Relaxed structures from a DFT study of the etch step (*Si)2(*SiF)SiF + NF3(g) → (*Si)(*SiF)SiF2 + *Si(NF2) (NF3 breaking the Si-Si back bond) on Si(100)-(2×1), with one F on each dimer atom

They can include metastable forms, forms that only their symmetry keeps from distorting, and reference structures, such as a clean host or a free molecule. Many lattices were held, and may come from another functional. Learned potentials proposed many of the starting structures, and made any amorphous part.

A slab (11 F, 16 H, 1 N and 56 Si atoms), relaxed in r2SCAN+rVV10 with the first 32 atoms held:
84
Lattice="10.8715 0 0 0 10.8715 0 0 0 25" pbc="T T F"
H 0.806 0.806 6.004
H 6.24 0.804 6
H 1.912 1.912 6.004
H 7.35 1.914 6
H 3.523 3.523 6.004
H 8.957 3.522 6
H 4.63 4.63 6.004
H 10.068 4.632 6
H 0.804 6.24 6
H 6.241 6.241 6.004
H 1.914 7.35 6
H 7.348 7.348 6.004
H 3.522 8.957 6
H 8.959 8.959 6.004
H 4.632 10.068 6
H 10.066 10.066 6.004
Si 0 0 6.927
Si 5.436 0 6.927
Si 2.718 2.718 6.927
Si 8.154 2.718 6.927
Si 0 5.436 6.927
Si 5.436 5.436 6.927
Si 2.718 8.154 6.927
Si 8.154 8.154 6.927
Si 4.077 1.359 8.286
Si 9.513 1.359 8.286
Si 1.359 4.077 8.286
Si 6.795 4.077 8.286
Si 4.077 6.795 8.286
Si 9.513 6.795 8.286
Si 1.359 9.513 8.286
Si 6.795 9.513 8.286
Si 2.724 0.007 9.614
Si 8.135 0.018 9.633
Si 10.851 2.748 9.644
Si 2.703 5.444 9.642
Si 0.028 8.12 9.634
Si 5.437 8.138 9.627
Si 5.452 2.715 9.651
Si 8.158 5.421 9.69
Si 1.35 1.366 10.928
Si 4.104 9.532 10.949
Si 9.507 9.49 10.9
Si 4.06 4.076 10.966
Si 6.721 6.758 11.025
Si 6.814 1.381 11.05
Si 9.564 4.104 11.106
Si 1.376 6.782 11.062
Si 10.838 0.004 12.217
Si 8.19 8.106 12.242
Si 2.74 2.672 12.28
Si 2.717 8.254 12.323
Si 5.276 5.437 12.438
Si 5.477 10.807 12.359
Si 8.154 2.762 12.451
Si 0.1 5.426 12.55
Si 4.036 1.241 13.637
Si 9.579 1.337 13.68
Si 6.941 9.492 13.652
Si 1.269 9.556 13.652
Si 1.567 3.982 13.843
Si 6.699 4.107 13.767
Si 9.473 6.825 13.757
Si 4.095 7.102 13.83
Si 2.211 0.422 14.893
Si 0.52 2.165 14.913
Si 7.636 5.933 14.945
Si 10.361 8.678 14.911
Si 8.692 10.419 14.893
Si 5.167 2.773 14.952
Si 6.06 7.778 14.956
N 2.786 7.564 15.147
F 1.683 6.644 15.235
Si 3.293 4.059 15.554
F 3.955 5.403 16.113
F 5.862 2.1 16.232
F 0.019 2.495 16.398
F 10.742 8.389 16.439
F 8.262 10.785 16.39
F 2.631 10.869 16.379
F 8.003 5.576 16.463
F 3.199 7.673 16.452
F 5.838 8.225 16.475
F 2.601 3.401 16.829

A slab (11 F, 16 H, 1 N and 56 Si atoms), relaxed in r2SCAN+rVV10 with the first 32 atoms held:
84
Lattice="10.8715 0 0 0 10.8715 0 0 0 25" pbc="T T F"
H 0.806 0.806 6.004
H 6.24 0.804 6
H 1.912 1.912 6.004
H 7.35 1.914 6
H 3.523 3.523 6.004
H 8.957 3.522 6
H 4.63 4.63 6.004
H 10.068 4.632 6
H 0.804 6.24 6
H 6.241 6.241 6.004
H 1.914 7.35 6
H 7.348 7.348 6.004
H 3.522 8.957 6
H 8.959 8.959 6.004
H 4.632 10.068 6
H 10.066 10.066 6.004
Si 0 0 6.927
Si 5.436 0 6.927
Si 2.718 2.718 6.927
Si 8.154 2.718 6.927
Si 0 5.436 6.927
Si 5.436 5.436 6.927
Si 2.718 8.154 6.927
Si 8.154 8.154 6.927
Si 4.077 1.359 8.286
Si 9.513 1.359 8.286
Si 1.359 4.077 8.286
Si 6.795 4.077 8.286
Si 4.077 6.795 8.286
Si 9.513 6.795 8.286
Si 1.359 9.513 8.286
Si 6.795 9.513 8.286
Si 8.134 0.02 9.641
Si 5.455 2.699 9.641
Si 10.851 2.737 9.642
Si 8.173 5.416 9.642
Si 2.699 5.457 9.641
Si 0.021 8.134 9.641
Si 5.416 8.173 9.642
Si 2.737 10.852 9.642
Si 1.359 1.359 10.929
Si 4.077 4.079 10.928
Si 6.794 6.794 10.929
Si 9.514 9.513 10.926
Si 6.794 1.358 11.065
Si 9.511 4.075 11.067
Si 1.362 6.797 11.067
Si 4.075 9.511 11.068
Si 8.156 8.154 12.249
Si 2.718 2.72 12.252
Si 5.434 5.437 12.259
Si 0.001 10.87 12.256
Si 5.435 0 12.456
Si 8.151 2.716 12.458
Si 0.002 5.437 12.453
Si 2.72 8.154 12.466
Si 9.566 1.301 13.723
Si 4.02 1.417 13.721
Si 1.416 4.024 13.72
Si 6.737 4.129 13.724
Si 4.134 6.741 13.735
Si 9.46 6.852 13.716
Si 6.854 9.456 13.718
Si 1.303 9.569 13.731
Si 2.209 0.514 14.922
Si 0.497 2.221 14.92
Si 4.931 3.219 14.929
Si 3.219 4.932 14.931
Si 7.66 5.933 14.917
Si 5.955 7.646 14.921
Si 10.366 8.655 14.928
Si 8.654 10.367 14.927
F 2.595 0.149 16.435
F 0.108 2.609 16.426
F 5.32 2.821 16.433
F 2.82 5.318 16.436
F 8.054 5.547 16.422
F 5.606 8.032 16.438
F 10.752 8.254 16.432
F 8.255 10.756 16.43
N 3.166 8.532 17.839
F 4.038 9.472 18.355
F 3.551 7.391 18.518
F 1.988 8.858 18.485

A slab (11 F, 16 H, 1 N and 56 Si atoms), relaxed in r2SCAN+rVV10 with the first 32 atoms held:
84
Lattice="10.8715 0 0 0 10.8715 0 0 0 25" pbc="T T F"
H 0.806 0.806 6.004
H 6.24 0.804 6
H 1.912 1.912 6.004
H 7.35 1.914 6
H 3.523 3.523 6.004
H 8.957 3.522 6
H 4.63 4.63 6.004
H 10.068 4.632 6
H 0.804 6.24 6
H 6.241 6.241 6.004
H 1.914 7.35 6
H 7.348 7.348 6.004
H 3.522 8.957 6
H 8.959 8.959 6.004
H 4.632 10.068 6
H 10.066 10.066 6.004
Si 0 0 6.927
Si 5.436 0 6.927
Si 2.718 2.718 6.927
Si 8.154 2.718 6.927
Si 0 5.436 6.927
Si 5.436 5.436 6.927
Si 2.718 8.154 6.927
Si 8.154 8.154 6.927
Si 4.077 1.359 8.286
Si 9.513 1.359 8.286
Si 1.359 4.077 8.286
Si 6.795 4.077 8.286
Si 4.077 6.795 8.286
Si 9.513 6.795 8.286
Si 1.359 9.513 8.286
Si 6.795 9.513 8.286
Si 8.136 0.019 9.641
Si 5.454 2.7 9.641
Si 10.853 2.736 9.642
Si 8.172 5.417 9.641
Si 2.698 5.458 9.642
Si 0.021 8.134 9.642
Si 5.414 8.174 9.642
Si 2.737 10.85 9.642
Si 1.358 1.355 10.929
Si 4.076 4.08 10.928
Si 6.792 6.795 10.928
Si 9.516 9.513 10.929
Si 6.794 1.359 11.063
Si 9.513 4.078 11.063
Si 1.363 6.8 11.07
Si 4.071 9.508 11.07
Si 2.717 2.718 12.25
Si 5.43 5.442 12.259
Si 8.153 8.154 12.25
Si 0.005 10.866 12.262
Si 5.432 -0.001 12.451
Si 8.153 2.719 12.45
Si 0.001 5.44 12.452
Si 2.717 8.154 12.476
Si 9.565 1.306 13.718
Si 4.019 1.413 13.717
Si 1.412 4.024 13.715
Si 6.74 4.132 13.716
Si 4.133 6.739 13.746
Si 9.458 6.852 13.719
Si 6.848 9.46 13.715
Si 1.303 9.569 13.75
Si 2.211 0.521 14.93
Si 0.496 2.224 14.919
Si 4.938 3.215 14.917
Si 3.221 4.916 14.924
Si 7.656 5.934 14.919
Si 5.955 7.651 14.924
Si 10.351 8.661 14.931
Si 8.648 10.376 14.919
F 0.109 2.614 16.425
F 5.326 2.831 16.426
F 2.827 5.247 16.445
F 8.038 5.547 16.428
F 5.624 8.047 16.445
F 2.747 8.13 16.37
F 8.258 10.762 16.427
F 2.599 0.195 16.451
F 10.677 8.273 16.452
N 3.113 7.763 17.701
F 1.889 7.487 18.246
F 3.399 8.986 18.244

A slab (11 F, 16 H, 1 N and 56 Si atoms), relaxed in r2SCAN+rVV10 with the first 32 atoms held:
84
Lattice="10.8715 0 0 0 10.8715 0 0 0 25" pbc="T T F"
H 0.806 0.806 6.004
H 6.24 0.804 6
H 1.912 1.912 6.004
H 7.35 1.914 6
H 3.523 3.523 6.004
H 8.957 3.522 6
H 4.63 4.63 6.004
H 10.068 4.632 6
H 0.804 6.24 6
H 6.241 6.241 6.004
H 1.914 7.35 6
H 7.348 7.348 6.004
H 3.522 8.957 6
H 8.959 8.959 6.004
H 4.632 10.068 6
H 10.066 10.066 6.004
Si 0 0 6.927
Si 5.436 0 6.927
Si 2.718 2.718 6.927
Si 8.154 2.718 6.927
Si 0 5.436 6.927
Si 5.436 5.436 6.927
Si 2.718 8.154 6.927
Si 8.154 8.154 6.927
Si 4.077 1.359 8.286
Si 9.513 1.359 8.286
Si 1.359 4.077 8.286
Si 6.795 4.077 8.286
Si 4.077 6.795 8.286
Si 9.513 6.795 8.286
Si 1.359 9.513 8.286
Si 6.795 9.513 8.286
Si 8.13 0.024 9.635
Si 5.443 2.709 9.642
Si 10.857 2.733 9.638
Si 8.157 5.427 9.631
Si 2.706 5.451 9.641
Si 0.038 8.118 9.636
Si 5.412 8.173 9.647
Si 2.741 10.852 9.659
Si 6.783 6.791 10.938
Si 9.527 9.506 10.885
Si 1.373 1.383 10.951
Si 4.092 4.105 10.953
Si 9.486 4.065 11.027
Si 6.774 1.364 11.052
Si 1.386 6.782 11.076
Si 4.067 9.49 11.093
Si 8.156 8.178 12.212
Si 0.026 10.834 12.219
Si 2.741 2.763 12.304
Si 5.458 5.43 12.308
Si 8.133 2.722 12.432
Si 10.817 5.445 12.399
Si 5.409 0.025 12.452
Si 2.75 8.096 12.521
Si 9.527 1.238 13.622
Si 1.189 3.902 13.668
Si 9.445 6.867 13.668
Si 1.301 9.53 13.72
Si 6.875 9.508 13.663
Si 3.996 1.425 13.763
Si 6.755 4.108 13.763
Si 4.232 6.741 13.822
Si 2.188 0.461 14.927
Si 0.383 2.062 14.915
Si 7.694 5.957 14.915
Si 6.056 7.734 14.9
Si 10.346 8.647 14.904
Si 8.652 10.365 14.89
F 1.443 6.237 14.999
Si 5.019 3.105 15.052
N 1.964 4.909 15.101
Si 4.002 5.214 15.664
F 1.286 4.443 16.232
F 5.514 5.485 16.315
F 2.569 0.1 16.44
F 10.745 2.329 16.408
F 5.629 2.442 16.379
F 8.232 5.599 16.378
F 5.667 8.231 16.373
F 10.71 8.258 16.414
F 8.269 10.79 16.384
F 3.275 5.678 17.006

A slab (11 F, 16 H, 1 N and 56 Si atoms), relaxed in r2SCAN+rVV10 with the first 32 atoms held:
84
Lattice="10.8715 0 0 0 10.8715 0 0 0 25" pbc="T T F"
H 0.806 0.806 6.004
H 6.24 0.804 6
H 1.912 1.912 6.004
H 7.35 1.914 6
H 3.523 3.523 6.004
H 8.957 3.522 6
H 4.63 4.63 6.004
H 10.068 4.632 6
H 0.804 6.24 6
H 6.241 6.241 6.004
H 1.914 7.35 6
H 7.348 7.348 6.004
H 3.522 8.957 6
H 8.959 8.959 6.004
H 4.632 10.068 6
H 10.066 10.066 6.004
Si 0 0 6.927
Si 5.436 0 6.927
Si 2.718 2.718 6.927
Si 8.154 2.718 6.927
Si 0 5.436 6.927
Si 5.436 5.436 6.927
Si 2.718 8.154 6.927
Si 8.154 8.154 6.927
Si 4.077 1.359 8.286
Si 9.513 1.359 8.286
Si 1.359 4.077 8.286
Si 6.795 4.077 8.286
Si 4.077 6.795 8.286
Si 9.513 6.795 8.286
Si 1.359 9.513 8.286
Si 6.795 9.513 8.286
Si 8.131 0.024 9.636
Si 5.444 2.709 9.642
Si 10.856 2.733 9.638
Si 8.157 5.426 9.631
Si 2.706 5.45 9.641
Si 0.037 8.119 9.636
Si 5.412 8.173 9.648
Si 2.741 10.853 9.659
Si 6.785 6.793 10.938
Si 9.527 9.507 10.888
Si 1.373 1.384 10.952
Si 4.094 4.106 10.951
Si 9.483 4.063 11.026
Si 6.775 1.364 11.052
Si 1.384 6.782 11.074
Si 4.066 9.491 11.092
Si 8.158 8.177 12.215
Si 0.025 10.835 12.222
Si 2.743 2.764 12.301
Si 5.46 5.431 12.306
Si 8.133 2.72 12.435
Si 10.815 5.444 12.395
Si 5.411 0.024 12.452
Si 2.75 8.097 12.518
Si 9.527 1.239 13.629
Si 1.19 3.902 13.662
Si 9.446 6.864 13.671
Si 1.301 9.529 13.72
Si 6.876 9.507 13.666
Si 3.996 1.423 13.76
Si 6.754 4.108 13.762
Si 4.233 6.742 13.818
Si 2.19 0.46 14.923
Si 0.389 2.065 14.915
Si 7.693 5.955 14.916
Si 6.056 7.732 14.899
Si 10.348 8.645 14.907
Si 8.654 10.362 14.894
Si 5.015 3.106 15.049
F 1.453 6.261 14.956
N 1.954 4.924 15.089
Si 3.996 5.216 15.661
F 1.25 4.489 16.215
F 5.508 5.47 16.318
F 2.567 0.102 16.438
F 10.765 2.332 16.412
F 5.618 2.447 16.381
F 8.226 5.595 16.38
F 5.659 8.226 16.372
F 10.712 8.259 16.418
F 8.271 10.787 16.389
F 3.266 5.676 17.003

A slab (11 F, 16 H, 1 N and 56 Si atoms), relaxed in r2SCAN+rVV10 with the first 32 atoms held:
84
Lattice="10.8715 0 0 0 10.8715 0 0 0 25" pbc="T T F"
H 0.806 0.806 6.004
H 6.24 0.804 6
H 1.912 1.912 6.004
H 7.35 1.914 6
H 3.523 3.523 6.004
H 8.958 3.522 6
H 4.63 4.63 6.004
H 10.068 4.632 6
H 0.804 6.24 6
H 6.241 6.241 6.004
H 7.348 7.348 6.004
H 1.914 7.35 6
H 3.522 8.958 6
H 8.959 8.959 6.004
H 4.632 10.068 6
H 10.066 10.066 6.004
Si 0 0 6.927
Si 5.436 0 6.927
Si 2.718 2.718 6.927
Si 8.154 2.718 6.927
Si 0 5.436 6.927
Si 5.436 5.436 6.927
Si 2.718 8.154 6.927
Si 8.154 8.154 6.927
Si 4.077 1.359 8.286
Si 9.513 1.359 8.286
Si 1.359 4.077 8.286
Si 6.795 4.077 8.286
Si 4.077 6.795 8.286
Si 9.513 6.795 8.286
Si 1.359 9.513 8.286
Si 6.795 9.513 8.286
Si 8.131 0.025 9.635
Si 5.444 2.71 9.642
Si 10.857 2.733 9.638
Si 8.156 5.427 9.63
Si 2.706 5.451 9.641
Si 0.039 8.118 9.636
Si 5.412 8.172 9.647
Si 2.741 10.852 9.659
Si 6.783 6.791 10.939
Si 9.528 9.508 10.887
Si 1.374 1.384 10.952
Si 4.094 4.107 10.952
Si 9.484 4.065 11.025
Si 6.776 1.365 11.052
Si 1.386 6.783 11.076
Si 4.067 9.49 11.092
Si 8.157 8.178 12.212
Si 0.027 10.835 12.223
Si 2.743 2.765 12.301
Si 5.459 5.43 12.31
Si 8.135 2.722 12.434
Si 10.813 5.445 12.394
Si 5.411 0.025 12.451
Si 2.753 8.095 12.521
Si 9.531 1.242 13.627
Si 1.189 3.905 13.662
Si 9.445 6.868 13.668
Si 1.303 9.529 13.721
Si 6.877 9.509 13.664
Si 3.998 1.425 13.759
Si 6.757 4.108 13.765
Si 4.236 6.742 13.827
Si 2.194 0.46 14.924
Si 0.393 2.065 14.915
Si 7.697 5.957 14.917
F 1.465 6.268 14.947
Si 6.061 7.735 14.902
Si 10.347 8.647 14.905
Si 8.654 10.366 14.891
Si 5.021 3.102 15.051
N 1.951 4.926 15.088
Si 4.003 5.208 15.668
F 1.235 4.506 16.21
F 5.512 5.483 16.322
F 2.575 0.101 16.437
F 10.773 2.336 16.413
F 5.623 2.438 16.381
F 8.233 5.598 16.38
F 5.672 8.231 16.376
F 10.708 8.257 16.415
F 8.269 10.791 16.385
F 3.269 5.645 17.015
